Ag2GeMoN4 in I-4, on the lattice of Na2GeMoN4 by HSE06 → mean distance to the closest neighbouring atom 2.001 Å, average of the 4 shortest interatomic distances from the Ag site 2.466 Å
tetragonal SSiY2 in P4/mmm, tetragonal by PET-OMAD-S (machine-learned potential) → wavenumber of the lowest-lying optical phonon at the Brillouin zone centre (negative if imaginary) 107.4 cm^-1
In2SiGeS6 in Cm by MACE-MPA-0+D3(BJ) (machine-learned potential) → mean atomic volume 23 A^3/atom
orthorhombic Au2S3Si in Cmc2_1, orthorhombic by HSE06+D3 (remark: without LO-TO splitting) → top zone-centre optical mode 557 cm^-1
tetragonal AsGaInP in P-4m2, tetragonal, -0.75% uniaxial strain along [001] by GFN1-xTB (tight binding) (remark: without LO-TO splitting) → top zone-centre optical mode 349 cm^-1
tetragonal AgBHg2Se4 in I-4, tetragonal by PBEsol → formation energy per atom -0.1 eV per atom
ZrRuCoSi2 in I-4m2 by HSE06 → wavenumber of the lowest-lying optical phonon at the Brillouin zone centre (negative if imaginary) 128.4 cm^-1
VTiCN in P2/m by HISS → N(E) within ~0.2 eV of E_F 0.305 states/eV per atom
tetragonal AlMo4NbPt2 in P-4m2, tetragonal by SOGGA11 → N(E) within ~0.2 eV of E_F 0.802 states/eV per atom
tetragonal AgHf2Nb in P4/mmm, tetragonal by PET-MAD-S 1.6 (machine-learned potential) → Voigt–Reuss–Hill shear modulus 37.86 GPa, aggregate Young's modulus Y (VRH) 102.1 GPa, elastic modulus C11 136.5 GPa, elastic modulus C12 114.8 GPa, elastic modulus C13 92.70 GPa, elastic modulus C33 137.3 GPa
rock-salt GaTe in Fm-3m by OFR2 → calculated VBM–CBM gap 0.0 eV [measured: GaTe (C2/m): band gap = 1.66 eV (298 K)]
Ba2AgCuP2 in P-6m2 by LDA → formation energy per atom -0.8 eV per atom